Computed values

InSeF (space group C2/m, No. 12) | r2SCAN+rVV10 | computed Eg: 1.36 eV
Cu₂SiS₃ (space group Imm2, No. 44) | r2SCAN | electron effective mass m*: 0.44 m₀